{"formula": "monoclinic As2Te3", "case": "interstitial O atom", "xc": "HSE06", "remark": "this charge state isn't settled", "distance from the O atom to its nearest neighbour, As (charge 0) [Å]": 1.73, "distance from the O atom to its nearest neighbour, As (charge -1) [Å]": 1.67}
{"formula": "reaction Ru(C6H6)(tmm)(g) + 4 (CH3)2NNH2(g) → Ru(s) + C6H6(g) + 4 CH3NCH2(g) + 4 HCN(g) + 7 H2(g)", "case": "tmm: trimethylenemethane", "xc": "CCSD(T) with measured sublimation enthalpies", "reaction enthalpy at 298 K [eV]": 3.29}
{"formula": "AlMo3", "sg": "Pm-3n", "case": "unsupported (100) film with a thickness of 0.93 nm, made, 7 atomic planes, Al/Mo termination top and bottom", "xc": "r2SCAN", "density of states at the Fermi level [states/(eV atom)]": 0.719}
{"formula": "gaseous NO⁻", "case": "triplet, anion of: nitric oxide", "xc": "B2GP-PLYP-D3(BJ)//ωB97X-D3(BJ)", "remark": "the singlet is spin-contaminated, so the true gap is probably about twice this", "electronic energy of the singlet relative to the triplet [eV]": 0.39}
{"formula": "β-Ga2O3", "sg": "C2/m", "case": "Bi on Ga's site, on the 4i site with 6 O neighbours at a mean 2.00 Å", "xc": "HSE06", "distance from the Bi atom to its nearest neighbour, O (charge +2) [Å]": 2.05, "displacement of the Bi atom from the lattice site (charge +2) [Å]": 0.01, "distance from the Bi atom to its nearest neighbour, O (charge +1) [Å]": 2.14, "displacement of the Bi atom from the lattice site (charge +1) [Å]": 0.10, "distance from the Bi atom to its nearest neighbour, O (charge 0) [Å]": 2.22, "displacement of the Bi atom from the lattice site (charge 0) [Å]": 0.17}
{"formula": "the reaction TaBr4* → TaBr3* + Br* on N-terminated ε-TaN(10-11)", "xc": "rev-vdW-DF2", "remark": "this method missed its lab check", "activation barrier from the adsorbed reactant [eV]": 0.19}
{"formula": "amorphous Ga-Zn oxide (Ga:Zn = 1:2)", "case": "Zn atom (with a share of the trapped electrons; neighbours O at 1.98, 2.00 and 2.07 Å; nearest metal Ga at 2.35 Å; 5.37 Å from the defect) at an O vacancy holding one H (charge -1; as H on metal; the missing O was bonded to 2 Ga and 1 Zn; nearest metals Zn at 1.6 Å, Ga at 1.8 Å, Zn at 3.0 Å, Ga at 3.2 Å and Zn at 3.3 Å)", "xc": "HSE06 on r²SCAN geometries", "remark": "such values missed their lab check; a learned potential made the glass; metals trap two of the electrons, and in HSE06 such forms are almost never as stable as charge +1; the sign means little, as η is near 1", "quadrupole coupling C_Q of ⁶⁷Zn [MHz]": -20.5, "field-gradient asymmetry η": 0.92}
{"formula": "dissociative (e,2e) reaction of gas-phase TiO(OH)2 leading to neutral Ti(OH)2 and the O⁺ ion", "xc": "B2GP-PLYP-D3(BJ)//ωB97X-D3(BJ)", "remark": "not checked against measurements", "thermochemical threshold energy at 0 K [eV]": 20.65}
{"formula": "an isolated pair of neutral Si and Ca atoms", "case": "lowest electronic state found, spin-unrestricted", "xc": "scalar-relativistic r²SCAN", "net number of unpaired spins (1 Å apart)": 0.00, "net number of unpaired spins (1.1 Å apart)": 0.00, "net number of unpaired spins (1.2 Å apart)": 0.00, "net number of unpaired spins (1.3 Å apart)": 0.00, "net number of unpaired spins (1.4 Å apart)": 0.00, "net number of unpaired spins (1.5 Å apart)": 0.00}
{"formula": "hydroxylated m-ZrO2(-111) slab carrying 4.5 bridging OH per nm²", "case": "reaction O-H* + Hf(NMe2)4 → O-Hf(NMe2)3* + HNMe2 (Hf(NMe2)4 = tetrakis(dimethylamido)hafnium) at a full inhibitor layer of trimethoxy(propyl)silane (bound by Si(nPr)(OMe)3 + H* → SiC5H13O2* + CH4O; 2.3 per nm²), less one molecule per cell,, 1.33 nm² periodic slab model", "xc": "ωB97M-V//r²SCAN+rVV10", "remark": "not checked against measurements", "transition-state energy (relative to the separated reactants) [eV]": -2.47, "activation barrier (from the adsorbed state) [eV]": 0.35, "shift of the transition-state energy by the inhibitor (inhibited less uninhibited surface, each at its best site) [eV]": 0.17, "reaction energy (from the separated reactants to the adsorbed products) [eV]": -3.35, "reaction energy (from the separated reactants to the separated products) [eV]": -3.29}
{"formula": "h-BN-like ZnO with 41.7% Cd substitution on the cation sublattice, layers constrained to be planar", "case": "stress-free, Zn28Cd20O48 SQS supercell, one configuration", "xc": "r²SCAN+rVV10", "volume per cation site [Å³]": 25.59, "c/a ratio": 1.283}
{"formula": "amorphous Ta45Al30C25 (a-Ta45Al30C25)", "case": "quenched from the melt", "xc": "r²SCAN on PBEsol geometries", "remark": "some light atoms bonded to each other; a learned potential made the glass", "density of states at the Fermi level [states/(eV atom)]": 0.39}